compound & space group & case & measured & theory & remark & heat of formation [eV per atom] \\
\hline
Os2As2TeSe & P-1 & - & - & DFT-LDA & doubtful: it includes the strain energy of another functional's geometry & -0.25 \\
TiCrAlC & P-3m1 & - & - & r2SCAN meta-GGA & - & -0.43 \\
Sr$_{2}$CdPBi & P4/mmm, tetragonal & - & - & HSE06 hybrid DFT & doubtful: it includes the strain energy of another functional's geometry & -0.72 \\
In3Ga4NAs6 & Cm & - & - & GGA-PBEsol & - & -0.20 \\
InGaAlSe3 & Cm & - & - & PET-OMat-S+D3(BJ) (machine-learned potential) & - & -0.55 \\
Sn3HgSTe3 & R3m & - & - & GGA-PBEsol & - & -0.26 \\
TiCs$_{2}$Cl$_{4}$IBr & I4mm, tetragonal & - & - & HSE06 hybrid DFT & doubtful: it includes the strain energy of another functional's geometry & -1.83 \\
ZnAgCsSe$_{2}$ & Cmme, orthorhombic & - & - & GGA-PBEsol & - & -0.71 \\
SnPt$_{6}$Nb & P4/mmm, tetragonal & - & - & TM & - & -0.54 \\
Zr$_{2}$HfBa$_{3}$As$_{6}$ & C2/m, monoclinic & - & - & HSE06 hybrid DFT & - & -1.27 \\
SnInMgSb & P4mm, tetragonal & - & - & r2SCAN meta-GGA & - & -0.01 \\
Pb$_{4}$SSe$_{2}$Te & Imma, orthorhombic & Imma order with 46% unlike pairs & - & GGA-PBEsol & - & -0.48 \\
CuS & P6$_{3}$mc, hexagonal & - & CuS (covellite, P63/mmc): formation enthalpy -53.1 kJ/mol (298.15 K) & WC & doubtful: it includes the strain energy of another functional's geometry & -0.20 \\
Al3As2Sb & Immm & - & - & DFT-LDA & - & -0.17 \\
SrAl2S4 & I422 & - & - & RPA@r2SCAN & - & -1.82 \\
Y2Pt3PdGa2 & P3m1 & - & - & r2SCAN meta-GGA & - & -1.10 \\
In$_{2}$GeTe$_{4}$ & I-4m2, tetragonal & - & - & PET-MAD-S 1.6 (machine-learned potential) & - & -0.19 \\
ZnSn$_{2}$CdO$_{4}$ & Cmmm, orthorhombic & - & - & DFT-LDA & - & -1.32 \\
Nb$_{2}$Pd$_{3}$S$_{8}$ & P-3m1, trigonal & - & - & optB88-vdW & doubtful: it includes the strain energy of another functional's geometry & -0.76 \\
GaMo$_{4}$SiC$_{2}$ & P-6m2, hexagonal & - & - & PET-MAD-S 1.6 (machine-learned potential) & - & -0.14 \\
NbWTe4 & - & free-standing 2D crystal & - & r2SCAN meta-GGA & - & -0.27 \\
Zn$_{2}$KCsP$_{2}$ & P-3m1, trigonal & - & - & GGA-PBEsol & - & -0.43 \\
ZnLi$_{2}$Br$_{2}$I$_{2}$ & P1, triclinic & - & - & HSE06 hybrid DFT & - & -1.31 \\
TiGeO4 & I-4 & - & - & optB86b-vdW & doubtful: it includes the strain energy of another functional's geometry & -2.41 \\
Sn$_{8}$Au$_{2}$Ag$_{3}$Co & Pm, monoclinic & - & - & r2SCAN+rVV10 & doubtful: it includes the strain energy of another functional's geometry & 0.02 \\
Al$_{6}$AgCu$_{2}$Co$_{6}$ & Fmmm, orthorhombic & - & - & r2SCAN meta-GGA & doubtful: it includes the strain energy of another functional's geometry & -0.22 \\
Ni$_{7}$Fe$_{3}$ & C2/m, monoclinic & - & - & PET-OMat-S (machine-learned potential) & - & -0.07 \\
Al$_{3}$Ga$_{4}$N$_{4}$As$_{3}$ & Imm2, orthorhombic & - & - & HSE06 hybrid DFT & - & -0.52 \\
Cu$_{6}$RuNi & P4/mmm, tetragonal & - & - & GGA-PBEsol & - & 0.18 \\
MoNi5 & P-62m & - & - & HSE06 hybrid DFT & doubtful: it includes the strain energy of another functional's geometry & 0.15 \\
InGaAl2Sb4 & R3m & - & - & DFT-LDA & doubtful: it includes the strain energy of another functional's geometry & -0.10 \\
GaNiV & P6$_{3}$/mmc, hexagonal & - & - & HSE06 hybrid DFT & - & -0.29 \\